When RbCrVCl6 (P-31m) is calculated with PET-OMat-S (machine-learned potential), the ΔE_f is -1.5 eV per atom.

We ran HSE on BaSrAu3Al4As (Pmm2) and found that its ΔE_f is -0.6 eV per atom.

We ran HSE on BaCuO2 (Cmmm) and found that its ΔE_f is -1.5 eV per atom.

When orthorhombic SrMgSi (Pnma, No. 62) is calculated with r²SCAN, the ΔE_f is -0.5 eV per atom.

When orthorhombic Ti3SiC (Cmcm, No. 63) is calculated with GGA-PBEsol, the ΔE_f is -0.9 eV per atom.

We ran r2SCAN+D3(BJ) on C12H8Br2AuN4 (P-1) (remark: doubtful: the cells may be in different spin or electronic states, so their differences needn't come from the stated change) and found that its ΔE_f is 0.0 eV per atom.

When Pd2AuCuSn4 (P-3m1) is calculated with GGA-PBEsol, the ΔE_f is -0.4 eV per atom.

When cubic Sr2Au6Ge (Fm-3m, No. 225) is calculated with PET-MAD-S 1.6 (machine-learned potential), the ΔE_f is -0.5 eV per atom.

When FrRb2TaTe4 (P-42c) (P222 order with 33% unlike pairs) is calculated with HSE, the ΔE_f is -0.9 eV per atom.

We ran MS0 on monoclinic CaPdSi (P2_1/c, No. 14) (remark: doubtful: it includes the strain energy of another functional's geometry) and found that its ΔE_f is -0.7 eV per atom.

When hexagonal V2Se3Te (P-6m2, No. 187) is calculated with rev-vdW-DF2, the ΔE_f is -0.6 eV per atom.

We ran r²SCAN on CeNiSi (P63/mmc) and found that its ΔE_f is -0.7 eV per atom.

We ran r²SCAN on tetragonal Fe2CoPt2Ni (P4mm, No. 99) and found that its ΔE_f is -0.2 eV per atom.

We ran vdW-DF2 on trigonal Sn2ZrSe4Te2 (P-3m1, No. 164) and found that its ΔE_f is -0.5 eV per atom.

When orthorhombic Mo3WTe8 (Imm2, No. 44) is calculated with rev-vdW-DF2, the ΔE_f is -0.2 eV per atom.

We ran HSE on tetragonal NiGeS2 (P4/nmm, No. 129) (remark: doubtful: it includes the strain energy of another functional's geometry) and found that its ΔE_f is -0.1 eV per atom.

We ran PET-MAD-S 1.6 (machine-learned potential) on hexagonal hafnium disulfide (P6_3/mmc, No. 194) (remark: doubtful: it includes the strain energy of another functional's geometry) and found that its ΔE_f is -1.6 eV per atom.

We ran rev-vdW-DF2 on trigonal Sn3PtS3Se5 (P3m1, No. 156) and found that its ΔE_f is -0.4 eV per atom.

We ran SOGGA11 on V2FeCo3 (C2) and found that its ΔE_f is -0.1 eV per atom.

We ran MACE-MPA-0 (machine-learned potential) on tetragonal PtAuNiGa (P4/nmm, No. 129) and found that its ΔE_f is -0.3 eV per atom.

We ran r²SCAN on tetragonal SrLaCu2Ge12 (I4/mmm, No. 139) and found that its ΔE_f is 0.0 eV per atom.

We ran LDA on orthorhombic Sb4N6O (Pnnm, No. 58) (remark: doubtful: it includes the strain energy of another functional's geometry) and found that its ΔE_f is 0.5 eV per atom.

We ran PET-OMat-S (machine-learned potential) on hexagonal La2PdNiPb2 (P-6m2, No. 187) and found that its ΔE_f is -0.5 eV per atom.

We ran r²SCAN on cubic LiVRuSi (F-43m, No. 216) and found that its ΔE_f is -0.5 eV per atom.